clean (110) surface of tungsten, reaction [C4H9S]* + AlEt3 → Et* + [C4H9S]AlEt2 (AlEt3 = triethylaluminium) at a full inhibitor layer of butanethiol (bound by BuSH → C4H9S* + ½ H2; 6.1 per nm²), less one molecule per cell,, supercell area of 1.48 nm² by rev-vdW-DF2//r²SCAN+rVV10 (remark: not checked against measurements; from a constrained structure, not a true saddle; its electronic state is in doubt; the reference layer relaxed to a lower form) => transition-state energy relative to the adsorbed state 1.34 eV
bare Ru(10-10), reaction [C6H6N]* + MoCl5 → Cl* + [C6H6N]MoCl4* at a full inhibitor layer of aniline (bound by aniline → C6H6N* + ½ H2; 3.3 per nm²), 0.92 nm² cell by r²SCAN+rVV10 (remark: its electronic state is in doubt; r2SCAN+rVV10's magnetism here may be an artefact) => length of the reacting Mo–N bond in the transition-state structure 2.93 Å, length of the reacting Mo–Cl bond in the transition-state structure 2.41 Å, length of the reacting Cl–Ru bond in the transition-state structure 3.57 Å, length of the reacting N–Ru bond in the transition-state structure 2.06 Å
amorphous HfO2 with 6.7 OH per nm², carrying the product of Ru(tmm)(CO)3 → Ru(tmm)(CO)2* + CO, H2 adsorbed, supercell area of 1.19 nm² by transition-state theory on optB88-vdW//r²SCAN+rVV10 (remark: not checked against measurements; one patch of a glass that a learned potential made) => Arrhenius E_des for intact molecular desorption at 250 °C 0.07 eV, log10 of the molecular desorption rate constant in s⁻¹ at 150 °C 12.2, log10 of the molecular desorption rate constant in s⁻¹ at 250 °C 12.4, log10 of the molecular desorption rate constant in s⁻¹ at 350 °C 12.5, log10 of the molecular desorption rate constant in s⁻¹ at 450 °C 12.5
bare TiSi2(001) in the C54 phase, reaction Hf(NMe2)4 → C8H23HfN4* + H* (by C-H scission; Hf(NMe2)4 = tetrakis(dimethylamido)hafnium) at a full inhibitor layer of acetic acid (bound by AcOH → C2H3O2* + H*; 3.2 per nm²), less one molecule per cell,, surface cell area 1.57 nm², p = 10 Pa by transition-state theory on rev-vdW-DF2//r²SCAN+rVV10 (remark: not checked against measurements; the slab has a lower form; with estimated vibrations) => Arrhenius activation energy for reaction from the adsorbed state (250 °C) 1.45 eV, base-10 logarithm of the unimolecular rate constant from the adsorbed state in s⁻¹ at 250 °C -0.8, lg(k_rev/s⁻¹), T = 250 °C 12.5, log10 of the reactive uptake coefficient at 250 °C -6.7
OH/H-terminated Si0.5Ge0.5(100) (Si-OH and Ge-H on every dimer, alternating from side to side along the row), reaction O-H* + Ru(tmm)(CO)3 → O-Ru(CO)3(tmm·H)* (Ru(tmm)(CO)3 = tricarbonyl(trimethylenemethane)ruthenium), supercell area of 1.22 nm² by HSE06-D3(BJ)//r²SCAN+rVV10 (remark: r2SCAN+rVV10 missed its lab check on barriers; a lower path may exist; one random arrangement of the alloy; the saddle covers only part of the step; the saddle may be that of another motion) => transition-state energy relative to the adsorbed state 1.10 eV, transition-state level, with the zero of energy at the separated reactants 0.43 eV
amorphous Si3N4 with surface densities of 4.3 NH2 and 4.3 NH per nm², bis(cyclopentadienyl)dihydridomolybdenum adsorbed on a full inhibitor layer of acetic acid (bound by AcOH + NH2* → C2H3O2* + NH3; 4.3 per nm²), less one molecule per cell,, supercell area of 1.16 nm² by rev-vdW-DF2//r²SCAN+rVV10 (remark: not checked against measurements; one patch of a glass that a learned potential made; the slab has a lower form) => E_ads of the molecule (negative = bound) -0.76 eV
amorphous MoO3 with 4.1 OH/nm² (model of the native oxide on Mo), reaction O-[C4H12NSi]* + Ru(EtCp)2 → O-Ru(EtCp)* + [C4H12NSi]EtCp (Ru(EtCp)2 = bis(ethylcyclopentadienyl)ruthenium) at a full inhibitor layer of bis(dimethylamino)dimethylsilane (bound by SiMe2(NMe2)2 + H* → SiC4H12N* + C2H7N; 2.0 per nm²), less one molecule per cell,, supercell area of 1.46 nm² by rev-vdW-DF2//r²SCAN+rVV10 (remark: not checked against measurements; from a constrained structure, not a true saddle; its electronic state is in doubt; one patch of a glass that a learned potential made; the adsorbed precursor is ionized, so this holds only at about one per cell) => transition-state energy relative to the adsorbed state 3.36 eV
clean TiN(100) surface, reaction SiH3(NSi2H6) → SiH2(NSi2H6)* + H* at a full inhibitor layer of butanethiol (bound by BuSH → C4H9S* + ½ H2; 5.6 per nm²), less one molecule per cell,, supercell area of 1.78 nm² by r²SCAN+rVV10 (remark: the reference layer relaxed to a lower form) => transition-state Bader charge of the reacting Ti atom 1.88 e, transition-state Bader charge of the reacting N atom -1.69 e, transition-state Bader charge of the reacting Si atom 2.77 e, transition-state Bader charge of the reacting H atom -0.46 e
clean c-TaN(100), distorted, reaction HfCp(NMe2)3 → C11H22HfN3* + H* (by C-H scission, on the surface's metal atoms; HfCp(NMe2)3 = (cyclopentadienyl)tris(dimethylamido)hafnium), supercell area of 1.54 nm² by optB88-vdW//r²SCAN+rVV10 (remark: not checked against measurements; a structure isn't fully relaxed; its electronic state is in doubt; the ideal slab's distortion is peculiar to this cell) => ΔE_r for forming the adsorbed products from the non-interacting reactants -3.78 eV
amorphous Al2O3 with 7.2 OH per 100 Å² of surface, reaction O-H* + GaCl3 → O-GaCl2* + HCl, surface cell area 1.11 nm², p = 10 Pa by transition-state theory on rev-vdW-DF2//r²SCAN+rVV10 (remark: this method missed its lab check on sticking probabilities; includes a surface proton's move; one patch of a glass that a learned potential made; other bonds change too; the saddle covers only part of the step; the slab has a lower form) => log10(r_net / s⁻¹) per site at 150 °C, competing reactions neglected -1.6, log10(r_net / s⁻¹) per site at 250 °C, competing reactions neglected 1.0, log10(r_net / s⁻¹) per site at 350 °C, competing reactions neglected 2.7, log10(r_net / s⁻¹) per site at 450 °C, competing reactions neglected 3.0
Mo(110) with a (2×1) overlayer of 0.5 ML O in threefold hollow sites, reaction [C4H9S]* + MoCl5 → Cl* + [C4H9S]MoCl4 at a full inhibitor layer of butanethiol (bound by BuSH → C4H9S* + ½ H2; 5.0 per nm²), surface cell area 1.82 nm², p = 10 Pa by transition-state theory on rev-vdW-DF2//r²SCAN+rVV10 (remark: not checked against measurements; each molecule is taken to wait as the bound ion; the separated products may be too high; with estimated vibrations) => activation energy from the local Arrhenius slope for gaseous product desorption at 400 °C 1.12 eV, log10 k in s⁻¹ for the product desorption step at 400 °C 11.2
AlN(0001), with NH2 on three in four of the top Al atoms and NH3 on the rest, carrying the product of N-H* + Ru(cymene)(chd) → N-Ru(cymene)(chd·H)*, reaction Ru(cymene)(chd·H)* + H2 → Ru(chd·H)(H2)* + cymene (with the co-reactant's H-H bond parted), surface cell area 1.00 nm², p = 10 Pa by transition-state theory on rev-vdW-DF2//r²SCAN+rVV10 (remark: not checked against measurements; a lower path may exist; crowded by its periodic images; the ligand could probably leave far faster unaided; the polar slab has an unscreened field; the precursor's own reaction is doubtful; the reference surface relaxed to a lower form) => lg(k_rev/s⁻¹), T = 250 °C 3.5, log10 of the reactive uptake coefficient at 250 °C -1.8
amorphous TiO2 with 4.1 OH per nm², carrying the product of O-H* + Ru(acac)3 → O-Ru(acac)2* + Hacac, reaction Ru(acac)2* + H2 → RuH(acac)* + Hacac, supercell area of 1.46 nm² by r²SCAN+rVV10 (remark: not checked against measurements; one patch of a glass that a learned potential made; the precursor's own reaction is doubtful) => ΔE_r for forming the adsorbed products from the non-interacting reactants 0.85 eV, overall reaction energy, separated reactants to separated products 1.34 eV, energy required to desorb the gaseous product 0.49 eV
methylated amorphous SiO2 (a model of SiOCH), with 2.8 Si-CH3 and 1.4 OH per nm², carrying the product of O-H* + Mo(NMe2)4 → O-Mo(NMe2)3* + HNMe2, reaction Mo(NMe2)3* + H2 → MoH(NMe2)2* + HNMe2, surface cell area 1.45 nm², p = 10 Pa by transition-state theory on ωB97M-V//r²SCAN+rVV10 (remark: not checked against measurements; a structure isn't fully relaxed; one patch of a glass that a learned potential made; the reference surface isn't in its lowest form; the reference surface relaxed to a lower form; the slab may have a lower form) => lg(k_rev/s⁻¹), T = 250 °C 1.7, activation energy from the local Arrhenius slope for gaseous product desorption at 250 °C 0.79 eV, log10 k in s⁻¹ for the product desorption step at 250 °C 9.7
clean (110) surface of copper, tricarbonyl(trimethylenemethane)ruthenium adsorbed, surface cell area 1.08 nm², p = 10 Pa by transition-state theory on rev-vdW-DF2//r²SCAN+rVV10 (remark: this method missed its lab check on desorption; the adsorbed molecule has a nearly broken bond) => log10(θ) at adsorption-desorption equilibrium for the intact molecule, 250 °C, reactions ignored 0.0
clean TiC(100) surface, reaction RuO4 → RuO3* + O*, supercell area of 1.21 nm² by optB88-vdW//r²SCAN+rVV10 (remark: not checked against measurements) => ΔE_r for forming the adsorbed products from the non-interacting reactants -4.73 eV
hydroxylated monoclinic ZrO2(-111), with 4.5 bridging OH per nm², carrying the product of O-H* + Mo(MeCp)(CO)2(NO) → O-Mo(CO)2(NO)* + MeCpH, H2 adsorbed, supercell area of 1.33 nm² by transition-state theory on ωB97M-V//r²SCAN+rVV10 (remark: not checked against measurements; the reference surface relaxed to a lower form) => log10 of the molecular desorption rate constant in s⁻¹ at 150 °C 12.1, log10 of the molecular desorption rate constant in s⁻¹ at 250 °C 12.1, log10 of the molecular desorption rate constant in s⁻¹ at 350 °C 12.1, log10 of the molecular desorption rate constant in s⁻¹ at 450 °C 12.0
native-oxide model for ruthenium consisting of a disordered RuO2 layer on Ru(0001) with 3.8 OH per square nanometre, H2O adsorbed on a full inhibitor layer of butanethiol (bound by BuSH + OH* → C4H9S* + H2O; 3.8 per nm²), supercell area of 1.57 nm² by r²SCAN+rVV10 (remark: its electronic state is in doubt; one patch of a glass that a learned potential made) => change in the cell's dipole moment on adsorption (positive if its positive end points outward) 0.03 e Å, change in work function upon adsorption -0.03 eV, zero-point correction to the adsorption energy, ΔE_ZPE 0.12 eV, entropy change on adsorption (harmonic approximation, 250 °C, 1 bar) -168 J/(mol K)
wurtzite CoO(0001) with 5.7 bridging OH per nm² (a model of cobalt's native oxide), reaction MoO2Cl2 → MoO2Cl* + Cl* at a full inhibitor layer of 3-hexyne (bound by hexyne + H* → C6H11*; 2.8 per nm²), less one molecule per cell,, 1.40 nm² cell by rev-vdW-DF2//r²SCAN+rVV10 (remark: not checked against measurements; a lower path may exist; a surface atom is drawn up, over an unknown barrier; the reference layer relaxed to a lower form; the top may be a constrained point on the way into the layer; this method nearly closes the oxide's gap) => transition-state level, with the zero of energy at the separated reactants -0.14 eV, change in transition-state energy on inhibition, inhibited minus uninhibited, most favourable site on each surface 1.93 eV
Si(100)-(2×1), with one NH2 and one H on each dimer, and every NH2 on the same side of the row, reaction Si-H* + Ru(tmm)(CO)3 → Si-Ru(CO)3(tmm·H)* (Ru(tmm)(CO)3 = tricarbonyl(trimethylenemethane)ruthenium) at a full inhibitor layer of butanethiol (bound by BuSH + NH2* → C4H9S* + NH3; 3.4 per nm²), 1.18 nm² cell by HSE06-D3(BJ)//r²SCAN+rVV10 (remark: not checked against measurements) => ΔE_r for forming the adsorbed products from the non-interacting reactants 0.18 eV
amorphous Si2N2O (1.7 NH2/nm², 3.4 OH/nm², 3.4 NH/nm²), reaction O-H* + Ru(EtCp)2 → O-Ru(EtCp)* + EtCpH (Ru(EtCp)2 = bis(ethylcyclopentadienyl)ruthenium) at a full inhibitor layer of (dimethylamino)trimethylsilane (bound by SiMe3(NMe2) + H* → SiC3H9* + C2H7N; 2.5 per nm²), surface cell area 1.18 nm², p = 10 Pa by transition-state theory on optB88-vdW//r²SCAN+rVV10 (remark: not checked against measurements; from a constrained structure, not a true saddle; its edge-sharing tetrahedra may be unusually reactive; one patch of a glass that a learned potential made; the final products' energy is unknown; the slab has a lower form; with estimated vibrations) => log10(r_net / s⁻¹) per site at 150 °C, competing reactions neglected -49.8, log10(r_net / s⁻¹) per site at 250 °C, competing reactions neglected -40.6, log10(r_net / s⁻¹) per site at 350 °C, competing reactions neglected -34.3
Ge(100) (2×1) reconstructed surface with every dimer atom capped by one H, reaction Ge-H* + MoO2Cl2 → Ge-Cl* + MoHO2Cl, surface cell area 1.28 nm², p = 10 Pa by transition-state theory on HSE06-D3(BJ)//r²SCAN+rVV10 (remark: not checked against measurements) => log10 k in s⁻¹ for the product desorption step at 250 °C 11.7
amorphous InGaZnO4 with 6.9 OH per 100 Å² of surface, reaction Ru(tmm)(CO)3 → Ru(tmm)(CO)2* + CO (Ru(tmm)(CO)3 = tricarbonyl(trimethylenemethane)ruthenium) at a full inhibitor layer of aniline (bound by aniline + OH* → C6H6N* + H2O; 4.3 per nm²), less one molecule per cell,, supercell area of 1.16 nm² by r²SCAN+rVV10 (remark: not checked against measurements; one patch of a glass that a learned potential made; the slab has a lower form) => ΔE_r for forming the adsorbed products from the non-interacting reactants 2.06 eV, overall reaction energy, separated reactants to separated products 1.54 eV
amorphous Ta2O5 with 4.7 OH per nm², reaction O-[C5H13O2Si]* + MoCl5 → O-MoCl4* + [C5H13O2Si]Cl at a full inhibitor layer of trimethoxy(propyl)silane (bound by Si(nPr)(OMe)3 + H* → SiC5H13O2* + CH4O; 1.6 per nm²), less one molecule per cell,, 1.27 nm² cell by optB88-vdW//r²SCAN+rVV10 (remark: not checked against measurements; a higher saddle may lie on the way; from a constrained structure, not a true saddle; one patch of a glass that a learned potential made; the slab has a lower form) => transition-state level, with the zero of energy at the separated reactants 1.59 eV, transition-state energy relative to the adsorbed state 3.02 eV
clean (0001) surface of cobalt, reaction Hf(NMe2)4 → C8H23HfN4* + H* (by C-H scission; Hf(NMe2)4 = tetrakis(dimethylamido)hafnium) at a full inhibitor layer of butylphosphonic acid (bound by BuPO3H2 → PC4H10O3* + ½ H2; 5.4 per nm²), less one molecule per cell,, surface cell area 1.47 nm², p = 10 Pa by transition-state theory on r²SCAN+rVV10 (remark: not checked against measurements; from a constrained structure, not a true saddle; the final products' energy is unknown; with estimated vibrations) => log10(r_net / s⁻¹) per site at 150 °C, competing reactions neglected -45.8, log10(r_net / s⁻¹) per site at 250 °C, competing reactions neglected -38.1, log10(r_net / s⁻¹) per site at 350 °C, competing reactions neglected -32.8